Calculated properties

At the r2SCAN meta-GGA level, a Ba dopant on a Si site ($\mathrm{Ba_{Si}}$) in zircon-type ZrSiO$_{4}$ shows a local moment on the Ba atom (charge +1, in its PAW sphere) of 0.06 μB.